Simulation summary

Pd3In2 in P63/mmc by r2SCAN => σ_abs/V for a small spherical nanoparticle in water at λ = 400–700 nm 18 μm²/μm³, σ_abs/V for a small spherical nanoparticle in water at λ = 700–1350 nm 3.8 μm²/μm³
tetragonal Mg2Pd9Sn in I4mm by r2SCAN => σ_abs/V for a small spherical nanoparticle in water at λ = 400–700 nm 17 μm²/μm³, σ_abs/V for a small spherical nanoparticle in water at λ = 700–1350 nm 4.0 μm²/μm³
rhombohedral Ca4PuH10 in R-3m by r2SCAN => σ_abs/V for a small spherical nanoparticle in water at λ = 400–700 nm 6.2 μm²/μm³, σ_abs/V for a small spherical nanoparticle in water at λ = 700–1350 nm 5.8 μm²/μm³
Al4Si in I4/m by r2SCAN => σ_abs/V for a small spherical nanoparticle in water at λ = 400–700 nm 2.9 μm²/μm³, σ_abs/V for a small spherical nanoparticle in water at λ = 700–1350 nm 0.82 μm²/μm³
orthorhombic Mg8Zn2Al in Immm by r2SCAN => σ_abs/V for a small spherical nanoparticle in water at λ = 400–700 nm 6.2 μm²/μm³, σ_abs/V for a small spherical nanoparticle in water at λ = 700–1350 nm 2.3 μm²/μm³
cubic MnCoRuZn in F-43m by r2SCAN => σ_abs/V for a small spherical nanoparticle in water at λ = 400–700 nm 10 μm²/μm³, σ_abs/V for a small spherical nanoparticle in water at λ = 700–1350 nm 3.6 μm²/μm³
hexagonal Sc3IrAl3Si2 in P-62m by r2SCAN => σ_abs/V for a small spherical nanoparticle in water at λ = 400–700 nm 10 μm²/μm³, σ_abs/V for a small spherical nanoparticle in water at λ = 700–1350 nm 3.7 μm²/μm³
Sr2Au2Sn in C2/c by r2SCAN => σ_abs/V for a small spherical nanoparticle in water at λ = 400–700 nm 29 μm²/μm³, σ_abs/V for a small spherical nanoparticle in water at λ = 700–1350 nm 5.7 μm²/μm³
LaNiSi in P-6m2 by r2SCAN => σ_abs/V for a small spherical nanoparticle in water at λ = 400–700 nm 23 μm²/μm³, σ_abs/V for a small spherical nanoparticle in water at λ = 700–1350 nm 5.0 μm²/μm³
orthorhombic Sc2RhIrIn4 in Amm2 by r2SCAN => σ_abs/V for a small spherical nanoparticle in water at λ = 400–700 nm 12 μm²/μm³, σ_abs/V for a small spherical nanoparticle in water at λ = 700–1350 nm 5.8 μm²/μm³
rhombohedral Pb4ZrSb3O13 in R3m by r2SCAN => σ_abs/V for a small spherical nanoparticle in water at λ = 400–700 nm 1.8 μm²/μm³, σ_abs/V for a small spherical nanoparticle in water at λ = 700–1350 nm 3.1 μm²/μm³
tetragonal Pt12Zn3Ga in P4/mmm by r2SCAN => σ_abs/V for a small spherical nanoparticle in water at λ = 400–700 nm 12 μm²/μm³, σ_abs/V for a small spherical nanoparticle in water at λ = 700–1350 nm 4.5 μm²/μm³